DFT results

Q: What does PET-OMat-S+D3(BJ) (machine-learned potential) give for CdGePBi [I2_12_12_1, #24]?
A: The Hill shear modulus is 15.98 GPa, the Hill-averaged Young's modulus is 43.10 GPa, the ν (Hill average) is 0.349, the aggregate compressional wave velocity VP is 3.288 km/s, the polycrystalline transverse sound velocity is 1.584 km/s and the θD^el is 175.2 K.

Task: estimate the HSE06 result for PoO2 [Fm-3m, #225] (under biaxial strain of +2% in the (001) plane).
Answer: mass density 9.740 g/cm3, ⟨dNN⟩ 2.372 Å, smallest first-neighbour distance of polonium 2.372 Å, maximum first-shell bond length around polonium 2.372 Å and strain perpendicular to the (001) plane -1.051 %
As measured, unstrained PoO2 (Fm-3m) has a density of 8.96 g/cm³.